Simulation summary

With GGA-PBEsol, we obtain for YAlGeO5 (Pbam) (+3% biaxial strain parallel to (010)) (remark: doubtful) a hole mass (harmonic mean over directions) of 1.483 m_e.
With r²SCAN, we obtain for Cd2SeO (P-4m2) (remark: doubtful) a hole mass (harmonic mean over directions) of 1.025 m_e.
Calculations on Al3B2As5 (Imm2) (cell parameters taken from Ga3B2As5) with MS0 yield a hole mass (harmonic mean over directions) of 0.261 m_e.
Calculations on CsYHgSe3 (Cmcm) (+1.5% uniaxial strain along [010]) with GGA-PBEsol yield a hole mass (harmonic mean over directions) of 0.394 m_e, an energy relative to the unstrained cell of 0.557 meV/atom and a uniaxial stress, positive in tension of 0.422 GPa.
Calculations on HfZrTiO6 (I4mm) with MS-B86bl (remark: doubtful) yield a hole mass (harmonic mean over directions) of 0.639 m_e.
Calculations on Mg2Al2ZnS6 (C2/m) with GGA-PBEsol yield a hole mass (harmonic mean over directions) of 0.711 m_e.
Calculations on Na2H4ScO4Cl (P4/nmm) with EV93 (remark: doubtful) yield a hole mass (harmonic mean over directions) of 4.891 m_e.
Calculations on C12H10P2Te2 (P1) (external pressure of 4 GPa) with rVV10 yield a hole mass (harmonic mean over directions) of 0.759 m_e.